Computed values

Q: What does SevenNet-0 (machine-learned potential) give for the cubic Ce1 Cs2 I6 (111) surface (Fm-3m) (6.8 Å film)?
A: The specific surface energy is 0.01 J/m^2.

Q: What does r2SCAN meta-GGA give for the orthorhombic Cu2 Ge1 Se1 Te2 (100) surface (Imm2) (6.4 Å film)?
A: The specific surface energy is 0.37 J/m^2.

Task: estimate the DFT (PBEsol) result for the tetragonal Al2 Cu5 Si1 (100) surface (I4/mmm) (9.4 Å film).
Answer: specific surface energy 1.47 J/m^2

Task: estimate the WC result for the cubic Al3 V2 (001) surface (P4132) (10.0 Å film) (remark: doubtful: it includes the strain energy of another functional's geometry).
Answer: specific surface energy 1.89 J/m^2

Task: estimate the vdW-DF-cx result for the monoclinic Al1 Ga2 P3 (010) surface (Cc) (11.6 Å film) (remark: doubtful: it includes the strain energy of another functional's geometry).
Answer: specific surface energy 1.08 J/m^2

Q: What does HSEsol give for the orthorhombic S2 Te1 Zn3 (100) surface (Imm2) (9.9 Å film) (remark: doubtful: it includes the strain energy of another functional's geometry)?
A: The specific surface energy is 0.39 J/m^2.

Q: What does vdW-DF3-opt2 give for the orthorhombic Ir1 Sc1 Y1 (001) surface (Pnma) (17.1 Å film) (remark: doubtful: it includes the strain energy of another functional's geometry)?
A: The specific surface energy is 1.29 J/m^2.

Q: What does r2SCAN meta-GGA give for the (10-10) surface of CuIn6Sb2 (P-62m) (20.4 Å film)?
A: The specific surface energy is 0.27 J/m^2.

Q: What does r2SCAN meta-GGA give for the (110) surface of Y4ZnAl3 (P4/mmm) (12.4 Å film)?
A: The specific surface energy is 1.16 J/m^2.

Task: estimate the r2SCAN meta-GGA result for the orthorhombic Co1 Ge2 La1 (001) surface (Cmcm) (12.6 Å film).
Answer: specific surface energy 1.21 J/m^2

Task: estimate the DFT (PBEsol) result for the monoclinic Mo3 Ti1 (010) surface (P21/m) (6.6 Å film).
Answer: specific surface energy 2.95 J/m^2

Task: estimate the HSE12 result for the trigonal C3 Nb1 Ti2 (10-10) surface (P-3m1) (5.3 Å film) (remark: doubtful: it includes the strain energy of another functional's geometry).
Answer: specific surface energy 3.97 J/m^2